Calculated properties

With HSE06@PBE, we obtain for a sheet of TlGaS2 (+1% biaxial strain in its plane) a theoretical minimum direct energy gap of 2.026 eV.